Simulation summary

With HSE06, we obtain for ClH₃O₅ [P2₁/c] a theoretical energy band gap of 7.95 eV.

Calculations on CuGa₄Pd₃Sr₂ [P-4m2] with r2SCAN yield a density of states at the Fermi level of 0.47 per eV per atom.

With r2SCAN, we obtain for Hf₂RhTi [P4/mmm] an ε_2^inter(3 eV) of 11 and an ε_2^inter(5 eV) of 12.

With HSE06, we obtain for F₁₂K₂LiRh₃ [R-3m] a theoretical lowest direct bandgap of 3.60 eV and a theoretical band gap in the presence of spin-orbit coupling of 3.50 eV.